PBEsol ΔSCF on HSE06 geometries predicts that an Al atom (bonded to 3 O at 1.82 to 1.90 Å and 2 Al at 2.66 to 2.83 Å; 1.2 Å from the defect's centre; 3.7 Å into the amorphous Al2O3 from the interface) at an O vacancy (charge 0; 2.8 Å into the amorphous Al2O3 from the interface) in a stack of Al2O3 on As-terminated In0.5Ga0.5As(001) (remark: atoms' shifts narrowly missed their lab check; one small model of the interface; the alloy is an ordered stand-in; a final state kept from drawing electrons into an empty level; the frozen core made Al's shifts 12% off in test molecules) has an Al 2p CLS, screening part (ref. mean line inside defect-free a-Al2O3) of -0.76 eV.